Task: estimate the r²SCAN on r²SCAN+rVV10 geometries result for a surface Si atom (bonded to 3 Ge, and to Cl of the adsorbate; 0.5 Å below the adsorbate-free surface's top heavy atom) beside reacted SiH2Cl2 (split into ClH2Si (on Ge) and Cl (on Si)) on bare Si0.5Ge0.5(100), with buckled dimers (p(2×2)) (coverage 0.82 per nm²) (remark: one random arrangement of the alloy; other products may be lower).
Answer: Si Bader charge (ground state) 0.92 e and QTAIM charge of Si in the presence of the core hole, including the hole's charge 0.11 e

Task: estimate the r²SCAN on r²SCAN+rVV10 geometries result for a Si atom (in C8H19N2Si; bonded to H and 2 N, and to N of the surface) of reacted SiH2(NHtBu)2 (split into C8H19N2Si (on N and Si), H (on Si) and 2 × H (on N)) on bare β-Si3N4(0001) (coverage 0.67 per nm²) (remark: the surface is metastable, as it has a lower form; other products may be lower).
Answer: Si Bader charge (ground state) 2.88 e, QTAIM charge of Si in the presence of the core hole, including the hole's charge 2.43 e and screening electrons gained by the adsorbate with the core hole (Bader count, which overstates charge transfer) 0.50